Computed values

amorphous 1:4:1 indium-gallium-zinc oxide, Ga atom (bonded to 4 O; 3.84 Å from the defect) at interstitial H (charge +1; as a hydroxyl; nearest metals Zn at 2.4 Å, In at 2.7 Å, In at 2.8 Å, Zn at 2.9 Å and Ga at 3.2 Å) by DFT-r2SCAN (remark: not checked against measurements; a learned potential made the glass; without the cell's charged background, about 0.2 eV higher per unit of positive charge; with the core hole its sign may differ) -> initial-state ΔBE(Ga 1s) vs. the Ga mean in the defect-free film -0.27 eV, change in the atom's initial-state Ga 1s binding energy on introducing the defect 0.18 eV
amorphous indium gallium oxide with an atomic In:Ga ratio of 2:1, Ga atom (with a share of the trapped electrons; neighbours O at 1.82, 1.95 and 2.02 Å; nearest metal Ga at 2.49 Å; 2.31 Å from the defect) at an O vacancy holding one H (charge -1; as H on metal; the missing O was bonded to 2 In and 2 Ga; nearest metals In at 1.9 Å, Ga at 2.1 Å, In at 2.2 Å, Ga at 2.3 Å and Ga at 3.4 Å) by DFT-r2SCAN (remark: not checked against measurements; a learned potential made the glass; it may ionize in a larger cell; metals trap two of the electrons, and in HSE06 such forms are almost never as stable as charge +1; includes a lasting rearrangement of the glass; without the cell's charged background, about 0.2 eV higher per unit of positive charge; with the core hole its sign may differ) -> initial-state ΔBE(Ga 1s) vs. the Ga mean in the defect-free film 0.02 eV, change in the atom's initial-state Ga 1s binding energy on introducing the defect -0.16 eV
amorphous 3:2:1 indium-gallium-zinc oxide, Ga atom (bonded to 4 O; 3.85 Å from the defect) at interstitial H (charge -1; as a hydroxyl; nearest metals Ga at 2.3 Å, Ga at 2.6 Å, Zn at 2.6 Å, Ga at 2.7 Å and In at 2.9 Å) by DFT-r2SCAN (remark: not checked against measurements; a learned potential made the glass; it may ionize in a larger cell; metals trap two of the electrons, and in HSE06 such forms are almost never as stable as charge +1; without the cell's charged background, about 0.2 eV higher per unit of positive charge; with the core hole its sign may differ) -> initial-state ΔBE(Ga 1s) vs. the Ga mean in the defect-free film -0.04 eV, change in the atom's initial-state Ga 1s binding energy on introducing the defect -0.11 eV
amorphous 1:3:2 indium-gallium-zinc oxide, Ga atom (bonded to 4 O; 3.62 Å from the defect) at an O vacancy holding one H (charge +1; as H on metal; the missing O was bonded to 2 Ga and 2 Zn; nearest metals Zn at 1.7 Å, Ga at 1.9 Å, Ga at 2.3 Å, Zn at 2.4 Å and Ga at 3.4 Å) by DFT-r2SCAN (remark: not checked against measurements; a learned potential made the glass; without the cell's charged background, about 0.2 eV higher per unit of positive charge; with the core hole its sign may differ) -> initial-state ΔBE(Ga 1s) vs. the Ga mean in the defect-free film 0.12 eV, change in the atom's initial-state Ga 1s binding energy on introducing the defect 0.02 eV
amorphous 1:3:6 indium-gallium-zinc oxide, Ga atom (with a share of the trapped electrons; neighbours O at 1.86, 1.87 and 1.96 Å; nearest metal Zn at 2.46 Å; 1.39 Å from the defect) at an O vacancy (charge 0; the missing O was bonded to 1 Ga and 3 Zn; nearest metals Ga at 1.4 Å, Zn at 1.7 Å, Zn at 1.8 Å, Zn at 2.5 Å and Zn at 3.5 Å) by DFT-r2SCAN (remark: not checked against measurements; a learned potential made the glass; with the core hole its sign may differ) -> initial-state ΔBE(Ga 1s) vs. the Ga mean in the defect-free film -0.24 eV, change in the atom's initial-state Ga 1s binding energy on introducing the defect -0.03 eV
amorphous gallium zinc oxide with an atomic Ga:Zn ratio of 5:1, Ga atom (bonded to 3 O and 1 H; to 4 O without the defect; 1.69 Å from the defect) at an O vacancy holding one H (charge +1; as H on metal; the missing O was bonded to 3 Ga; nearest metals Ga at 1.7 Å, Ga at 1.8 Å, Ga at 2.6 Å, Ga at 3.3 Å and Ga at 3.4 Å) by DFT-r2SCAN (remark: not checked against measurements; a learned potential made the glass; includes a lasting rearrangement of the glass; without the cell's charged background, about 0.2 eV higher per unit of positive charge; with the core hole its sign may differ) -> initial-state ΔBE(Ga 1s) vs. the Ga mean in the defect-free film 0.95 eV, change in the atom's initial-state Ga 1s binding energy on introducing the defect 0.82 eV
amorphous Ga-Zn oxide (Ga:Zn = 2:1), Ga atom (bonded to 4 O; 2.27 Å from the defect) at an O vacancy with one H 2.5 Å away (charge -1; as H on metal; the missing O was bonded to 2 Ga and 2 Zn; the metals nearest to the vacant site are Zn at 1.6 Å, Ga at 2.1 Å, Ga at 2.2 Å, Zn at 2.4 Å and Ga at 3.6 Å) by DFT-r2SCAN (remark: not checked against measurements; a learned potential made the glass; metals trap two of the electrons; without the cell's charged background, about 0.2 eV higher per unit of positive charge; with the core hole its sign may differ) -> initial-state ΔBE(Ga 1s) vs. the Ga mean in the defect-free film -0.22 eV, change in the atom's initial-state Ga 1s binding energy on introducing the defect -0.04 eV
amorphous In-Ga oxide (In:Ga = 1:5), Ga atom (with a share of the trapped electrons; neighbours O at 1.94, 2.00, 2.01 and 2.20 Å; nearest metal Ga at 2.54 Å; 3.38 Å from the defect) at interstitial H (charge -1; as a hydroxyl; nearest metals Ga at 2.4 Å, Ga at 2.5 Å, Ga at 2.5 Å, Ga at 2.7 Å and Ga at 2.8 Å) by DFT-r2SCAN (remark: not checked against measurements; a learned potential made the glass; metals trap two of the electrons, and in HSE06 such forms are almost never as stable as charge +1; without the cell's charged background, about 0.2 eV higher per unit of positive charge; with the core hole its sign may differ) -> initial-state ΔBE(Ga 1s) vs. the Ga mean in the defect-free film 0.24 eV, change in the atom's initial-state Ga 1s binding energy on introducing the defect -0.08 eV
amorphous indium gallium oxide with an atomic In:Ga ratio of 1:1, Ga atom (bonded to 5 O; 3.82 Å from the defect) at an O vacancy holding one H (charge -1; as H on metal; the missing O was bonded to 1 In and 2 Ga; nearest metals Ga at 1.6 Å, Ga at 1.6 Å, In at 2.3 Å, In at 3.4 Å and Ga at 3.6 Å) by DFT-r2SCAN (remark: not checked against measurements; a learned potential made the glass; metals trap two of the electrons, and in HSE06 such forms are almost never as stable as charge +1; without the cell's charged background, about 0.2 eV higher per unit of positive charge; with the core hole its sign may differ) -> initial-state ΔBE(Ga 1s) vs. the Ga mean in the defect-free film -0.27 eV, change in the atom's initial-state Ga 1s binding energy on introducing the defect -0.08 eV
amorphous 2:3:1 indium-gallium-zinc oxide, Ga atom (bonded to 4 O; 2.08 Å from the defect) at an O vacancy with one H 3.9 Å away (charge -1; as H on metal; the missing O was bonded to 1 In, 2 Ga and 1 Zn; the metals nearest to the vacant site are Zn at 1.5 Å, Ga at 1.8 Å, Ga at 2.1 Å, Zn at 2.6 Å and In at 3.6 Å) by DFT-r2SCAN (remark: not checked against measurements; a learned potential made the glass; metals trap two of the electrons, and in HSE06 such forms are almost never as stable as charge +1; without the cell's charged background, about 0.2 eV higher per unit of positive charge; with the core hole its sign may differ) -> initial-state ΔBE(Ga 1s) vs. the Ga mean in the defect-free film -0.12 eV, change in the atom's initial-state Ga 1s binding energy on introducing the defect -0.23 eV
amorphous gallium zinc oxide with an atomic Ga:Zn ratio of 1:2, Ga atom (bonded to 4 O; 3.46 Å from the defect) at interstitial H (charge -1; as H on metal; nearest metals Zn at 1.6 Å, Zn at 1.7 Å, Ga at 2.7 Å, Zn at 3.0 Å and Ga at 3.5 Å) by DFT-r2SCAN (remark: not checked against measurements; a learned potential made the glass; usually not the lowest form at this charge; includes a lasting rearrangement of the glass; without the cell's charged background, about 0.2 eV higher per unit of positive charge; with the core hole its sign may differ) -> initial-state ΔBE(Ga 1s) vs. the Ga mean in the defect-free film -0.08 eV, change in the atom's initial-state Ga 1s binding energy on introducing the defect -0.12 eV
amorphous Ga-Zn oxide (Ga:Zn = 1:1), Ga atom (with a share of the trapped electrons; neighbours O at 1.94, 1.95 and 1.95 Å; nearest metal Zn at 2.35 Å; 2.52 Å from the defect) at interstitial H (charge -1; as a hydroxyl; nearest metals Ga at 2.5 Å, Zn at 2.6 Å, Zn at 2.7 Å, Ga at 2.7 Å and Ga at 3.6 Å) by DFT-r2SCAN (remark: not checked against measurements; a learned potential made the glass; metals trap two of the electrons; includes a lasting rearrangement of the glass; without the cell's charged background, about 0.2 eV higher per unit of positive charge; with the core hole its sign may differ) -> initial-state ΔBE(Ga 1s) vs. the Ga mean in the defect-free film 0.22 eV, change in the atom's initial-state Ga 1s binding energy on introducing the defect 0.40 eV
amorphous 1:2:1 indium-gallium-zinc oxide, Ga atom (with a share of the trapped electrons; neighbours O at 1.88, 1.89 and 1.93 Å; nearest metal Zn at 2.51 Å; 1.76 Å from the defect) at an O vacancy (charge 0; the missing O was bonded to 2 In and 1 Ga; nearest metals Zn at 1.5 Å, Ga at 1.8 Å, In at 2.2 Å, In at 2.4 Å and In at 3.7 Å) by DFT-r2SCAN (remark: not checked against measurements; a learned potential made the glass; with the core hole its sign may differ) -> initial-state ΔBE(Ga 1s) vs. the Ga mean in the defect-free film 0.30 eV, change in the atom's initial-state Ga 1s binding energy on introducing the defect 0.40 eV
amorphous 2:1:1 indium-gallium-zinc oxide, Ga atom (bonded to 5 O; to 4 O without the defect; 3.97 Å from the defect) at interstitial H (charge -1; as a hydroxyl; nearest metals In at 2.4 Å, Ga at 2.5 Å, In at 2.8 Å, In at 2.8 Å and In at 3.2 Å) by DFT-r2SCAN (remark: not checked against measurements; a learned potential made the glass; it may ionize in a larger cell; metals trap two of the electrons, and in HSE06 such forms are almost never as stable as charge +1; includes a lasting rearrangement of the glass; without the cell's charged background, about 0.2 eV higher per unit of positive charge; with the core hole its sign may differ) -> initial-state ΔBE(Ga 1s) vs. the Ga mean in the defect-free film 0.02 eV, change in the atom's initial-state Ga 1s binding energy on introducing the defect -0.10 eV
Ga2O3 in the amorphous state, Ga atom (bonded to 5 O; 3.89 Å from the defect) at an O vacancy (charge 0; the missing O was bonded to 3 Ga; nearest metals Ga at 1.4 Å, Ga at 1.5 Å, Ga at 2.8 Å, Ga at 3.2 Å and Ga at 3.3 Å) by DFT-r2SCAN (remark: not checked against measurements; a learned potential made the glass; with the core hole its sign may differ) -> initial-state ΔBE(Ga 1s) vs. the Ga mean in the defect-free film 0.36 eV, change in the atom's initial-state Ga 1s binding energy on introducing the defect 0.26 eV
amorphous In-Ga oxide (In:Ga = 1:2), Ga atom (bonded to 4 O; 3.60 Å from the defect) at interstitial H (charge -1; as H on metal; nearest metals Ga at 1.8 Å, In at 2.0 Å, In at 2.1 Å, Ga at 3.0 Å and Ga at 3.6 Å) by DFT-r2SCAN (remark: not checked against measurements; a learned potential made the glass; usually not the lowest form at this charge; without the cell's charged background, about 0.2 eV higher per unit of positive charge; with the core hole its sign may differ) -> initial-state ΔBE(Ga 1s) vs. the Ga mean in the defect-free film 0.10 eV, change in the atom's initial-state Ga 1s binding energy on introducing the defect -0.18 eV
non-crystalline InGaZnO4 formed by cooling at 3 kelvin per picosecond, Ga atom (bonded to 4 O; 3.81 Å from the defect) at an O vacancy holding one H (charge -1; as H on metal; the missing O was bonded to 1 In, 1 Ga and 1 Zn; nearest metals Ga at 1.6 Å, In at 1.9 Å, Zn at 1.9 Å, Ga at 3.2 Å and In at 3.5 Å) by DFT-r2SCAN (remark: not checked against measurements; a learned potential made the glass; metals trap two of the electrons, and in HSE06 such forms are almost never as stable as charge +1; includes a lasting rearrangement of the glass; without the cell's charged background, about 0.2 eV higher per unit of positive charge; with the core hole its sign may differ) -> initial-state ΔBE(Ga 1s) vs. the Ga mean in the defect-free film 0.16 eV, change in the atom's initial-state Ga 1s binding energy on introducing the defect -0.13 eV
amorphous 3:1:2 indium-gallium-zinc oxide, Ga atom (bonded to 5 O; 2.44 Å from the defect) at interstitial H (charge -1; as a hydroxyl; nearest metals Ga at 2.4 Å, Ga at 2.5 Å, In at 2.6 Å, In at 2.7 Å and Zn at 3.2 Å) by DFT-r2SCAN (remark: not checked against measurements; a learned potential made the glass; it may ionize in a larger cell; metals trap two of the electrons, and in HSE06 such forms are almost never as stable as charge +1; without the cell's charged background, about 0.2 eV higher per unit of positive charge; with the core hole its sign may differ) -> initial-state ΔBE(Ga 1s) vs. the Ga mean in the defect-free film -0.15 eV, change in the atom's initial-state Ga 1s binding energy on introducing the defect 0.07 eV
amorphous 1:1:2 indium-gallium-zinc oxide, Ga atom (neighbours O at 1.85, 1.85 and 1.85 Å; H at 1.62 Å; nearest metal In at 2.98 Å; 1.62 Å from the defect) at an O vacancy holding one H (charge +1; as H on metal; the missing O was bonded to 2 Ga and 1 Zn; nearest metals Ga at 1.7 Å, Zn at 2.1 Å, Ga at 2.4 Å, Zn at 3.5 Å and Zn at 3.6 Å) by DFT-r2SCAN (remark: not checked against measurements; a learned potential made the glass; without the cell's charged background, about 0.2 eV higher per unit of positive charge; with the core hole its sign may differ) -> initial-state ΔBE(Ga 1s) vs. the Ga mean in the defect-free film 0.65 eV, change in the atom's initial-state Ga 1s binding energy on introducing the defect 0.61 eV
amorphous In-Ga-Zn oxide (In:Ga:Zn = 5:1:6), Ga atom (bonded to 4 O; 2.62 Å from the defect) at interstitial H (charge -1; as a hydroxyl; nearest metals Zn at 2.5 Å, Zn at 2.6 Å, Ga at 2.6 Å, Zn at 2.7 Å and Zn at 3.0 Å) by DFT-r2SCAN (remark: not checked against measurements; a learned potential made the glass; it may ionize in a larger cell; metals trap two of the electrons, and in HSE06 such forms are almost never as stable as charge +1; includes a lasting rearrangement of the glass; without the cell's charged background, about 0.2 eV higher per unit of positive charge; with the core hole its sign may differ) -> initial-state ΔBE(Ga 1s) vs. the Ga mean in the defect-free film -0.10 eV, change in the atom's initial-state Ga 1s binding energy on introducing the defect 0.14 eV
amorphous 4:1:1 indium-gallium-zinc oxide, Ga atom (bonded to 5 O; to 4 O without the defect; 2.29 Å from the defect) at interstitial H (charge +1; as a hydroxyl; nearest metals Ga at 2.3 Å, Ga at 2.6 Å, In at 2.7 Å, Zn at 3.2 Å and In at 3.2 Å) by DFT-r2SCAN (remark: not checked against measurements; a learned potential made the glass; without the cell's charged background, about 0.2 eV higher per unit of positive charge; with the core hole its sign may differ) -> initial-state ΔBE(Ga 1s) vs. the Ga mean in the defect-free film -0.04 eV, change in the atom's initial-state Ga 1s binding energy on introducing the defect 0.17 eV
amorphous indium gallium oxide with an atomic In:Ga ratio of 3:1, Ga atom (bonded to 6 O; 2.60 Å from the defect) at interstitial H (charge +1; as a hydroxyl; nearest metals In at 2.6 Å, Ga at 2.6 Å, Ga at 2.7 Å, In at 2.9 Å and In at 2.9 Å) by DFT-r2SCAN (remark: not checked against measurements; a learned potential made the glass; without the cell's charged background, about 0.2 eV higher per unit of positive charge; with the core hole its sign may differ) -> initial-state ΔBE(Ga 1s) vs. the Ga mean in the defect-free film 0.21 eV, change in the atom's initial-state Ga 1s binding energy on introducing the defect 0.29 eV